crystal  case  functional  remark  result
O vacancy near the Al$_2$O$_3$/As-terminated GaAs(001) interface  4.0 Å into the amorphous Al2O3 from interface 1, the upper As-terminated (001) face of GaAs against Al2O3, at a site bonded to 3 Al  DFT-HSE06  one site in one model; not converged with the cell's size; a lower structure may be missing; this method missed its lab check  +2/0 CTL relative to the GaAs VBM 0.14 eV; E$_c$ − E(+2/0), GaAs 1.11 eV; thermodynamic transition level ε(+2/0) relative to the valence band maximum of amorphous Al$_2$O$_3$ 4.06 eV; thermodynamic transition level (+2/0), energy below the conduction band minimum of amorphous Al$_2$O$_3$ 1.38 eV
V_Ga near the interface of HfO$_2$ with the (110) face of GaAs  7.1 Å into the GaAs from interface 2, the lower (110) face of GaAs against HfO2, at a site bonded to 4 As  TASK  one site in one model; a metastable level in HSE06; the defect moves or rebonds away from this site; the same calculation in HSE06 missed its lab check  +3/+2 CTL relative to the GaAs VBM 0.18 eV; +1/0 CTL relative to the GaAs VBM 0.73 eV; +1/-1 CTL relative to the GaAs VBM 0.21 eV
a P vacancy near the interface of pseudomorphic In0.5Ga0.5P on GaAs(001)  3.5 Å into the In0.5Ga0.5P from interface 1, at a site bonded to 2 Ga + 2 In  DFT-r2SCAN  one site in one model; one charge is only metastable; includes a wider rearrangement of the stack; not converged with the cell's size; the same calculation in HSE06 missed its lab check  -1/-3 CTL relative to the GaAs VBM 1.06 eV; -2/-3 CTL relative to the GaAs VBM 1.06 eV
As vacancy near the interface of Al$_{0.25}$Ga$_{0.75}$As strained in-plane to the GaAs(001) lattice  0.7 Å into the GaAs from interface 1, at a site bonded to 4 Ga  HISS  one site in one model; the same calculation in HSE06 missed its lab check  +3/+1 CTL relative to the GaAs VBM 0.16 eV; +1/-1 CTL relative to the GaAs VBM 0.96 eV